DFT results

## MnBeTlTe3 (Cmcm)
r2SCAN+rVV10 results
average atomic basin volume of thallium from Bader analysis: 29.5 Å3
average atomic basin volume of beryllium from Bader analysis: 3.1 Å3
average atomic basin volume of manganese from Bader analysis: 13.0 Å3
average atomic basin volume of tellurium from Bader analysis: 38.2 Å3

## PtPdSi2 (P21/m)
DFT (r2SCAN) results
average atomic basin volume of palladium from Bader analysis: 16.6 Å3
average atomic basin volume of platinum from Bader analysis: 20.0 Å3
average atomic basin volume of silicon from Bader analysis: 11.6 Å3

## SiAsS3 (C2/m)
r2SCAN+rVV10 results
average atomic basin volume of silicon from Bader analysis: 6.1 Å3
average atomic basin volume of arsenic from Bader analysis: 18.2 Å3
average atomic basin volume of sulfur from Bader analysis: 29.1 Å3

## CaYbAt4 (P2/m)
r2SCAN+rVV10 results
average atomic basin volume of calcium from Bader analysis: 15.0 Å3
average atomic basin volume of ytterbium from Bader analysis: 18.7 Å3
average atomic basin volume of astatine from Bader analysis: 55.2 Å3

## AuAg4Ba7 (Cm)
DFT (r2SCAN) results
average atomic basin volume of barium from Bader analysis: 37.6 Å3
average atomic basin volume of silver from Bader analysis: 51.6 Å3
average atomic basin volume of gold from Bader analysis: 48.7 Å3

## Ca2AsP (P-6m2)
r2SCAN+rVV10 results
average atomic basin volume of calcium from Bader analysis: 14.4 Å3
average atomic basin volume of arsenic from Bader analysis: 36.8 Å3
average atomic basin volume of phosphorus from Bader analysis: 34.1 Å3

## TlCuHg2F8 (P-1)
r2SCAN+U results
average atomic basin volume of thallium from Bader analysis: 18.3 Å3
average atomic basin volume of copper from Bader analysis: 10.6 Å3
average atomic basin volume of mercury from Bader analysis: 17.8 Å3
average atomic basin volume of fluorine from Bader analysis: 13.1 Å3

## Bi4Sn3Ba2 (P-1)
r2SCAN+rVV10 results
average atomic basin volume of barium from Bader analysis: 30.0 Å3
average atomic basin volume of tin from Bader analysis: 35.0 Å3
average atomic basin volume of bismuth from Bader analysis: 38.3 Å3

## AlScCu2O4 (P-3m1)
DFT (r2SCAN) results
average atomic basin volume of copper from Bader analysis: 14.7 Å3
average atomic basin volume of scandium from Bader analysis: 7.8 Å3
average atomic basin volume of aluminum from Bader analysis: 3.5 Å3
average atomic basin volume of oxygen from Bader analysis: 12.5 Å3

## V3CrO9 (C2/c)
r2SCAN+U results
average atomic basin volume of chromium from Bader analysis: 7.6 Å3
average atomic basin volume of vanadium from Bader analysis: 7.7 Å3
average atomic basin volume of oxygen from Bader analysis: 17.1 Å3

## C4S3Cl4 (P-1)
r2SCAN+rVV10 results
average atomic basin volume of carbon from Bader analysis: 9.4 Å3
average atomic basin volume of sulfur from Bader analysis: 22.6 Å3
average atomic basin volume of chlorine from Bader analysis: 29.3 Å3

## manganese disulfide (P21/c)
DFT (r2SCAN) results
average atomic basin volume of manganese from Bader analysis: 8.9 Å3
average atomic basin volume of sulfur from Bader analysis: 15.9 Å3